First-principles data

| Crystal | Space group | Method | Result |
|---|---|---|---|
| PtCuGa | F-43m | PET-OMat-S (machine-learned potential) | C11 112.9 GPa; C12 132.7 GPa; C44 -14.05 GPa |
| Mg2Cu | P6_222 | DFT (PBE) | near-Fermi-level density of states (DOS, window half-width ≈ 0.4 eV) 0.296 states/eV per atom |